Si-site La near the boundary between SiO₂ and polar-face 4H-SiC, C-coordinated site (CN = 4) in 4H-SiC, d = 0.9 Å from interface 2, (0001̄) C face in contact with SiO₂
functional: TASK
remark: one site in one model; includes a wider rearrangement of the stack
thermodynamic transition level ε(+1/0) relative to the 4H-SiC valence band maximum: 0.65 eV
thermodynamic transition level ε(0/-1) relative to the 4H-SiC valence band maximum: 1.62 eV